DFT results

crystal & symmetry & system & theory & result \\
\hline
Cu3 Mo2 & No. 129 & - & MS-PBEl & density of states within about 0.2 eV of the Fermi level 0.630 states/eV per atom \\
O4 Pt1 Sn1 & No. 65 & - & r²SCAN & volume 12 Å³/atom \\
C5 Mo2 Ti2 W1 & No. 160 & -2.4% biaxial strain in the (0001) plane & GGA-PBEsol & volume 10 Å³/atom \\
Ag3 Mn1 Se4 & No. 121 & spins ferromagnetic & LDA & calculated band gap 0.0 eV \\
BaCoC2O6 & R-3m & spins alternating (0001) planes & GGA-PBEsol & density of states within about 0.4 eV of the Fermi level 0.329 states/eV per atom; largest spin moment on one atom 2.537 μB; energy relative to the ferromagnetic start 0.68 meV per Co atom \\
Ge1 O5 Pb1 Ti1 & No. 15 & - & GGA-PBEsol & energy of formation -2.2 eV/atom \\
Ga12 Zr1 & No. 225 & - & HISS & density of states within about 0.4 eV of the Fermi level 0.309 states/eV per atom \\
C18H12ClN3O3 & No. 2 & - & DSH & calculated band gap 4.1 eV \\
Be1 Se2 Te4 Zn5 & No. 156 & - & PBEsol0 & calculated smallest direct gap 2.307 eV \\
O4 W1 Zn1 & No. 30 & - & PET-OMAD-S (machine-learned potential) & energy relative to the P2/c order 63.58 meV/atom \\
Ga2 Hf2 Ir1 Pd2 Rh1 & No. 115 & on the lattice of Hf2IrRhCo2Ga2 & r²SCAN & density of states within about 0.2 eV of the Fermi level 0.517 states/eV per atom \\
Al8 Au1 Ga4 Pt1 Y2 & No. 139 & - & SevenNet-l3i5 (machine-learned potential) & elastic constant C44 17.15 GPa; Poisson's ratio (Hill average) 0.402; longitudinal speed of sound in a polycrystal 4.510 km/s; transverse speed of sound in a polycrystal 1.827 km/s; elastic Debye temperature 231.2 K \\